When YGa2N3 (space group No. 164) is calculated with r2SCAN+rVV10, the shear modulus (Hill average) is 91.33 GPa, the Young's modulus (Hill average) is 238.4 GPa, the elastic constant C11 is 365.4 GPa, the elastic constant C12 is 143.6 GPa and the elastic constant C13 is 98.00 GPa.
When alpha-zirconium nitride bromide is calculated with PBE+D3(BJ) (remark: without LO-TO splitting), the highest zone-center phonon is 644 cm⁻¹.
We ran rVV10 on Pb2SnI6 (space group P-3m1) and found that its bulk modulus is 18 GPa.
We ran PBE+U on Sr3DyMn2O8 (space group No. 38) and found that its lattice constant a is 5.508 Å, its lattice constant b is 5.495 Å and its lattice constant c is 12.27 Å.